Calculated properties

| crystal | symmetry | method | result |
|---|---|---|---|
| Mn2FeC | P21/c | r²SCAN | maximum ρλ over the transport axes 30.1 ×10⁻¹⁶ Ω m²; current spin polarization 29 % |
| Ag3PuI2Cl6 | #12 | r2SCAN+U | maximum ρλ over the transport axes 149 ×10⁻¹⁶ Ω m²; current spin polarization 71 % |
| Rh2NiSb | Pmmn | r²SCAN | maximum ρλ over the transport axes 12.7 ×10⁻¹⁶ Ω m²; current spin polarization 40 % |
| Ti6VIn | R-3m | r²SCAN | maximum ρλ over the transport axes 25.5 ×10⁻¹⁶ Ω m²; current spin polarization -25 % |
| Mn2Pd6Sn | P-1 | r²SCAN | maximum ρλ over the transport axes 19.1 ×10⁻¹⁶ Ω m² |
| Sr2Pd3Sb2As | Immm | r²SCAN | maximum ρλ over the transport axes 41.0 ×10⁻¹⁶ Ω m² |
| Ta5GaSn2 | I4/mcm | r²SCAN | maximum ρλ over the transport axes 27.2 ×10⁻¹⁶ Ω m² |
| Ni2Be4Si | #186 | r²SCAN | maximum ρλ over the transport axes 44.1 ×10⁻¹⁶ Ω m² |
| La3Ag4Al2 | #12 | r²SCAN | maximum ρλ over the transport axes 23.8 ×10⁻¹⁶ Ω m² |
| Sr3Pd3Zn | #12 | r²SCAN | maximum ρλ over the transport axes 36.7 ×10⁻¹⁶ Ω m² |
| Ti5B2As | #140 | r²SCAN | maximum ρλ over the transport axes 20.4 ×10⁻¹⁶ Ω m²; current spin polarization 30 % |
| ZrMoP | #62 | r²SCAN | maximum ρλ over the transport axes 16.7 ×10⁻¹⁶ Ω m² |